Task: estimate the rev-vdW-DF2 result for SiF2CH3* dissociation to SiFCH3* + F* at the (0001) surface of ruthenium (remark: this method missed its lab check).
Answer: intrinsic activation energy of the surface step, from the adsorbed reactant 1.01 eV

Task: estimate the r²SCAN+rVV10//rev-vdW-DF2 result for the reaction Mo((CH3)3CN)2(N(CH3)2)2* → Mo((CH3)3CN)2(N(CH3)2)* + N(CH3)2* on Mo(321) (remark: the same calculation in rev-vdW-DF2 missed its lab check).
Answer: intrinsic activation energy of the surface step, from the adsorbed reactant 0.13 eV and saddle-point energy with respect to the gaseous reactant -5.18 eV

Task: estimate the rev-vdW-DF2 result for the splitting of Al(C2H5)2* into Al(C2H5)* and C2H5* on the RuAl(100) surface with aluminum as the outermost layer (remark: this method missed its lab check).
Answer: intrinsic activation energy of the surface step, from the adsorbed reactant 0.50 eV

Q: What does r²SCAN+rVV10//rev-vdW-DF2 give for the surface reaction CH3NCCH2(ads) → CH3NCCH(ads) + H(ads) on ScSi(010) with mixed Sc/Si termination (c < a < b) (remark: the same calculation in rev-vdW-DF2 missed its lab check)?
A: The intrinsic activation energy of the surface step, from the adsorbed reactant is 0.90 eV and the saddle-point energy with respect to the gaseous reactant is -2.02 eV.

Q: What does r²SCAN+rVV10//rev-vdW-DF2 give for HCHO* dissociation to CH2* + O* at the (111) surface of iridium (remark: the same calculation in rev-vdW-DF2 missed its lab check)?
A: The intrinsic activation energy of the surface step, from the adsorbed reactant is 1.03 eV and the saddle-point energy with respect to the gaseous reactant is -0.30 eV.

Task: estimate the RPBE//rev-vdW-DF2 result for CH3NH* → CH3N* + H* on the Al-terminated Al3Ti(110) surface.
Answer: intrinsic activation energy of the surface step, from the adsorbed reactant 1.08 eV

Task: estimate the RPBE//rev-vdW-DF2 result for the reaction Rh(acac)(cod)* → Rh(CH3C(O)CHC(CH2)O)(cod)* + H* on Rh(111) precovered with 2.5 CH3 per nm² (1.57 nm² cell, acac: acetylacetonate, cod: 1,5-cyclooctadiene) (remark: the layer rearranges into a higher form than its reference, and a lower one may exist; the search may have missed a lower arrangement of the layer; the reactant is unbound in this method, so this means little).
Answer: intrinsic activation energy of the surface step, from the adsorbed reactant 0.61 eV

Q: What does rev-vdW-DF2 give for CH2OH(ads) → CHOH(ads) + H(ads) on Ni-terminated δ-Ni2Si(100) (axes b < a < c) (remark: this method missed its lab check)?
A: The intrinsic activation energy of the surface step, from the adsorbed reactant is 0.54 eV.